Calculated properties

| Crystal | Space group | System | Functional | Remark | Result |
|---|---|---|---|---|---|
| rhombohedral Ca3SiO5 | R3m, rhombohedral | (10-10) plane strained biaxially by -3.6% | rigid-ion Morse (force field) | - | energy relative to the unstrained cell 20.91 meV/atom; mean in-plane stress, positive in tension -6.803 GPa |
| Sr4SbTe2Cl | I4/mmm, tetragonal | (100) plane strained biaxially by +2.4% | DFT-PBEsol | - | energy relative to the unstrained cell 9.099 meV/atom; mean in-plane stress, positive in tension 1.625 GPa |
| Mn2NiPt9 | P-3m1, trigonal | (0001) plane strained biaxially by +1.6% | PET-OMat-S (machine-learned potential) | - | energy relative to the unstrained cell 7.378 meV/atom; mean in-plane stress, positive in tension 4.841 GPa |
| MgCd3S3Se | P3m1, trigonal | (0001) plane strained biaxially by -1.2% | PET-MAD-S 1.6 (machine-learned potential) | - | energy relative to the unstrained cell 2.071 meV/atom; mean in-plane stress, positive in tension -1.081 GPa |
| HgSc2Se2Te2 | C2, monoclinic | (001) plane strained biaxially by +1.5% | SevenNet-0 (machine-learned potential) | - | energy relative to the unstrained cell 1.683 meV/atom; mean in-plane stress, positive in tension 0.515 GPa |
| Al2NP | P3m1, trigonal | +1.6% biaxial strain in (11-20), no Poisson relaxation | PET-OMat-S (machine-learned potential) | - | energy relative to the unstrained cell 6.904 meV/atom; mean in-plane stress, positive in tension 4.287 GPa |
| L10 NiFe | P4/mmm | +3% uniaxial strain along [100] | DFT-HSE06 | doubtful | energy relative to the unstrained cell 8.586 meV/atom |
| Mg2ZnO3 | Cc | +2.4% biaxial strain in the (001) plane, other dimensions held | PET-OMat-S (machine-learned potential) | - | energy relative to the unstrained cell 11.99 meV/atom; mean in-plane stress, positive in tension 6.193 GPa |